When GaCl2(OSiH3) → GaCl2 + SiH3O (gas phase) is calculated with CCSD(T)//ωB97X-D3(BJ) (remark: not checked against measurements), the bond dissociation energy at 0 K is 4.58 eV.

We ran r2SCAN-D4/SMD//B3LYP-D4 with no outer waters on the aqueous conversion of [In(C2H7O7P2)(H2O)4]²⁺ (octahedral, singlet, ligand bound by 2 phosphoryl O, protonated at alcohol O and phosphoryl O ×3) to [In(C2H7O7P2)(H2O)5]²⁺ (octahedral, singlet, ligand bound by 1 phosphoryl O, protonated at alcohol O and phosphoryl O ×3) (balanced by liquid water; ligand, in any protonation state: 1-hydroxyethane-1,1-diphosphonate) (remark: not checked against measurements) and found that its standard Gibbs energy change at 25 °C is 3.1 kJ/mol.